Computed values

Task: estimate the r2SCAN+U result for Na2Ni5CoO12 [P2/m, no. 10] (temperature: 300) (remark: without scattering by spins).
Answer: lattice thermal conductivity along the most conductive direction at 300 K (BTE, r2SCAN+U) 24.35 W/(m·K), r2SCAN+U BTE mean phonon thermal conductivity at 300 K neglecting phonon-isotope scattering 15.40 W/(m·K), lattice thermal conductivity along the a axis at 300 K from the Boltzmann transport equation with r2SCAN+U 24.35 W/(m·K), r2SCAN+U phonon thermal conductivity in the b direction at 300 K from the Boltzmann transport equation 19.13 W/(m·K) and phonon thermal conductivity in the c direction at 300 K from the BTE with r2SCAN+U force constants 3.57 W/(m·K)

Q: What does r2SCAN+U give for Cs3Cu5O4 [C2/m, no. 12] (temperature: 300)?
A: The lattice thermal conductivity along the most conductive direction at 300 K (BTE, r2SCAN+U) is 0.50 W/(m·K), the r2SCAN+U BTE mean phonon thermal conductivity at 300 K neglecting phonon-isotope scattering is 0.37 W/(m·K), the 4-phonon to total scattering rate ratio τ_4ph⁻¹/τ_tot⁻¹ for heat-carrying modes (phonon BTE, r2SCAN+U, 300 K) is 24.7 %, the mean free path at which the normalized cumulative κph reaches 0.5 at 300 K in r²SCAN+U BTE calculations is 1.2 nm, the lattice thermal conductivity along the a axis at 300 K from the Boltzmann transport equation with r2SCAN+U is 0.25 W/(m·K) and the r2SCAN+U phonon thermal conductivity in the b direction at 300 K from the Boltzmann transport equation is 0.35 W/(m·K).

Q: What does r2SCAN+U give for KFePtO4 [P2/m] (temperature: 300) (remark: without scattering by spins)?
A: The lattice thermal conductivity along the most conductive direction at 300 K (BTE, r2SCAN+U) is 17.46 W/(m·K), the r2SCAN+U BTE mean phonon thermal conductivity at 300 K neglecting phonon-isotope scattering is 9.90 W/(m·K), the lattice thermal conductivity along the a axis at 300 K from the Boltzmann transport equation with r2SCAN+U is 9.48 W/(m·K), the r2SCAN+U phonon thermal conductivity in the b direction at 300 K from the Boltzmann transport equation is 17.46 W/(m·K) and the phonon thermal conductivity in the c direction at 300 K from the BTE with r2SCAN+U force constants is 2.97 W/(m·K).

Q: What does r2SCAN+U give for CsCuO [Pnma, no. 62] (temperature: 300)?
A: The lattice thermal conductivity along the most conductive direction at 300 K (BTE, r2SCAN+U) is 2.22 W/(m·K), the r2SCAN+U BTE mean phonon thermal conductivity at 300 K neglecting phonon-isotope scattering is 1.36 W/(m·K), the 4-phonon to total scattering rate ratio τ_4ph⁻¹/τ_tot⁻¹ for heat-carrying modes (phonon BTE, r2SCAN+U, 300 K) is 15.7 %, the mean free path at which the normalized cumulative κph reaches 0.5 at 300 K in r²SCAN+U BTE calculations is 7.6 nm, the lattice thermal conductivity along the a axis at 300 K from the Boltzmann transport equation with r2SCAN+U is 0.91 W/(m·K) and the r2SCAN+U phonon thermal conductivity in the b direction at 300 K from the Boltzmann transport equation is 2.22 W/(m·K).

Task: estimate the r2SCAN+U result for Mo2O3 [R-3c] (temperature: 300) (remark: without scattering by spins).
Answer: lattice thermal conductivity along the most conductive direction at 300 K (BTE, r2SCAN+U) 41.09 W/(m·K), r2SCAN+U BTE mean phonon thermal conductivity at 300 K neglecting phonon-isotope scattering 31.42 W/(m·K), lattice thermal conductivity along the a axis at 300 K from the Boltzmann transport equation with r2SCAN+U 24.46 W/(m·K), r2SCAN+U phonon thermal conductivity in the b direction at 300 K from the Boltzmann transport equation 24.46 W/(m·K) and phonon thermal conductivity in the c direction at 300 K from the BTE with r2SCAN+U force constants 41.09 W/(m·K)

Q: What does r2SCAN+U give for CuBe2CoO4 [P-3m1, no. 164] (temperature: 300)?
A: The lattice thermal conductivity along the most conductive direction at 300 K (BTE, r2SCAN+U) is 155.42 W/(m·K), the r2SCAN+U BTE mean phonon thermal conductivity at 300 K neglecting phonon-isotope scattering is 127.47 W/(m·K), the 4-phonon to total scattering rate ratio τ_4ph⁻¹/τ_tot⁻¹ for heat-carrying modes (phonon BTE, r2SCAN+U, 300 K) is 5.3 %, the mean free path at which the normalized cumulative κph reaches 0.5 at 300 K in r²SCAN+U BTE calculations is 84.5 nm, the lattice thermal conductivity along the a axis at 300 K from the Boltzmann transport equation with r2SCAN+U is 155.42 W/(m·K) and the r2SCAN+U phonon thermal conductivity in the b direction at 300 K from the Boltzmann transport equation is 155.42 W/(m·K).

Q: What does r2SCAN+U give for Cu2Ta3NbO11 [Cc, no. 9] (temperature: 300)?
A: The lattice thermal conductivity along the most conductive direction at 300 K (BTE, r2SCAN+U) is 1.62 W/(m·K), the r2SCAN+U BTE mean phonon thermal conductivity at 300 K neglecting phonon-isotope scattering is 1.42 W/(m·K), the 4-phonon to total scattering rate ratio τ_4ph⁻¹/τ_tot⁻¹ for heat-carrying modes (phonon BTE, r2SCAN+U, 300 K) is 18.5 %, the mean free path at which the normalized cumulative κph reaches 0.5 at 300 K in r²SCAN+U BTE calculations is 1.9 nm, the lattice thermal conductivity along the a axis at 300 K from the Boltzmann transport equation with r2SCAN+U is 1.47 W/(m·K) and the r2SCAN+U phonon thermal conductivity in the b direction at 300 K from the Boltzmann transport equation is 1.24 W/(m·K).